Calculated properties

bare Cu(111), reaction [CH3S]* + Ru(tmm)(CO)3 → [CH3S]Ru(tmm)(CO)2* + CO (Ru(tmm)(CO)3 = tricarbonyl(trimethylenemethane)ruthenium) at a full inhibitor layer of methanethiol (bound by MeSH → CH3S* + ½ H2; 6.1 per nm²), 1.48 nm² cell by r2SCAN+rVV10 (remark: not checked against measurements) -> energy change of reaction from isolated reactants to adsorbed products 0.95 eV, net reaction energy with reactants and products at infinite separation 0.98 eV
cyclo[CH2CH2CH2CH2CH2] adsorbed on Mo(111) by rev-vdW-DF2 (remark: this method missed its lab check) -> chemisorption or physisorption energy (negative if bound) -0.53 eV, E_f (vs. CH4(g), H2(g)) 2.93 eV
hexagonal MoC (molybdenum monocarbide) (space group P-6m2), Co impurity, chemical potentials bounded by the elemental phases or spontaneous vacancy formation, competing compounds not considered by RPBE on r2SCAN geometries (remark: not checked against measurements) -> Q_int (equilibrium, Mo-rich, from the most stable site) 4.75 eV, Q_int (equilibrium, C-rich, from the most stable site) 5.11 eV
cubic RhSi (rhodium monosilicide) (space group P213), isolated [111] wire in vacuum, 1.04 nm in diameter,, 54 atoms/cell, cell formula Rh27Si27 by PBEsol on rescaled r2SCAN geometries (remark: this method missed its lab check on elements' work functions; partly reconstructed from the ideal cut) -> work function Φ 4.80 eV